Computed values

Crystal  Case  Functional  Remark  Result
non-crystalline InGaZnO4  O atom (bonded to 1 In, 1 Ga and 1 Zn; 3.01 Å from the defect) at an O vacancy holding one H (charge -1; as H on metal; the missing O was bonded to 2 In and 1 Ga; nearest metals In at 1.9 Å, In at 2.5 Å, Ga at 3.1 Å, Ga at 3.7 Å and Ga at 3.8 Å)  r²SCAN  such values missed their lab check; a learned potential made the glass; it may ionize in a larger cell; metals trap two of the electrons, and in HSE06 such forms are almost never as stable as charge +1  ¹⁷O NMR quadrupolar coupling parameter C_Q 5.11 MHz; asymmetry η_Q of the quadrupole coupling tensor 0.40
amorphous indium gallium zinc oxide with an atomic ratio of In:Ga:Zn = 10:1:1  O atom (bonded to 3 In at 2.07 to 2.18 Å), defect-free, quenched sample 1  r2SCAN with semicore states  such values missed their lab check; a learned potential made the glass  ¹⁷O NMR quadrupolar coupling parameter C_Q 5.54 MHz